According to DFT (PBEsol), Bi1 In4 P3 (space group I-42m) has a volume of 28 Å³/atom.
At the RPBE+D3 level, Ga1 In2 N3 (space group P-3m1) shows a volume of 12 Å³/atom.
At the DFT (PBEsol) level, Cd1 Hf2 (space group I4/mmm) (in the Hf2Cu lattice) shows a mean distance to the nearest neighbour of 2.866 Å and a mean distance from the Cd site to its 12 nearest neighbours of 2.957 Å.
According to DFT (PBEsol), TaAs2 (space group I4/mmm) has a phonon-limited resistivity at 300 K of 13 μΩ cm.
At the PET-MAD-S 1.6 (machine-learned potential) level, Sr2ZnAs2 (space group I4/mmm) shows a formation energy of -1.1 eV/atom.
According to r2SCAN meta-GGA, antifluorite dirubidium sulfide (space group Fm-3m) has a calculated smallest direct gap of 2.731 eV.
At the DFT (PBE) level, Al (aluminium) shows a bulk modulus of 77 GPa. In experiments on Al (Fm-3m), the bulk modulus is 75 GPa (adiabatic).
At the DFT (PBEsol) level, delafossite ScCuO2 (space group R-3m) (+1% biaxial strain in the (10-10) plane) (remark: doubtful) shows a mean electron effective mass of 0.67 m_e.